First-principles data

compound; system; functional; remark; ⁶⁷Zn quadrupole coupling C_Q (eQV_zz/h) [MHz]; quadrupole asymmetry parameter η
amorphous In-Zn-O with In:Zn = 1:3; Zn atom (bonded to 4 O at 1.94 to 2.10 Å) (the lower in coupling of 2 such), defect-free, quenched sample 5; DFT-r2SCAN; "such values missed their lab check; a learned potential made the glass; the sign means little, as η is near 1"; -20.4; 0.99